r2SCAN+rVV10 predicts that an unsupported 4-cation-layer (001) slab cleaved from ferroelectric o-Hf0.5Zr0.5O2 (Pca21) (bulk Ps along c, interleaved Hf and Zr atomic layers, nothing adsorbed, faces named from the direction of Ps as cut) (remark: not checked against measurements; the film left that phase as it relaxed, and what it became depends on the search) has a mean bond length of O bound to 2 cations (at the polarization's negative face) of 2.03 Å, a mean Bader charge of O bound to 2 cations (at the polarization's negative face) of -1.28 e, a mean bond length of O bound to 3 cations (at the polarization's negative face) of 2.06 Å, a mean Bader charge of O bound to 3 cations (at the polarization's negative face) of -1.28 e, a mean bond length of O bound to 4 cations (at the polarization's negative face) of 2.24 Å and a mean Bader charge of O bound to 4 cations (at the polarization's negative face) of -1.37 e.
r2SCAN+rVV10 predicts that an unsupported 8-cation-layer (011) slab cleaved from ferroelectric o-ZrO2 (Pca21) (polar axis along c, under +3% biaxial strain, 1 OH⁻ adsorbed on the positive surface and 1 H⁺ on the negative surface per 40 Å² cell) (remark: not checked against measurements) has a mean bond length of O bound to 2 cations (at the polarization's negative face) of 2.08 Å, a mean Bader charge of O bound to 2 cations (at the polarization's negative face) of -1.32 e, a mean bond length of O bound to 3 cations (at the polarization's negative face) of 2.15 Å, a mean Bader charge of O bound to 3 cations (at the polarization's negative face) of -1.32 e, a mean bond length of OH bound to 2 cations (at the polarization's negative face) of 2.24 Å and a mean Bader charge of OH bound to 2 cations (at the polarization's negative face) of -0.72 e.